Calculated properties

At the r²SCAN+rVV10+SOC level, monoclinic VAl in #11 shows an electronic DOS in a window of about ±0.2 eV centered on the Fermi energy of 0.605 states/eV per atom and a Fermi velocity averaged over the Fermi surface of 2.974 10⁵ m/s.